Computed values

- thermal Rh ALD on Rh(111) with [Rh(hfac)(CO)2] as precursor and H2O as co-reactant, doses: 10 Pa for 2 s then 100 Pa for 10 s, with 5 s purges, hfac: hexafluoroacetylacetonate: a mean-field microkinetic model on r2SCAN+rVV10//rev-vdW-DF2 (worse than guessing on published processes) (remark: this model missed its lab check; the model has no sink for the precursor's carbon, so any that stays limits growth; the slab's lower magnetic state isn't used; no growth of Rh, with solid C favoured; that may be false, as this functional puts deposition too far uphill; not yet steady) net number of Rh atoms deposited per unit area per cycle at 100 °C 0.034 atoms/nm², net number of Rh atoms deposited per unit area per cycle at 200 °C 0.068 atoms/nm²